Calculated properties

According to r²SCAN, Bi2Ge2O7 [C2/m] has a calculated band gap of 2.43 eV.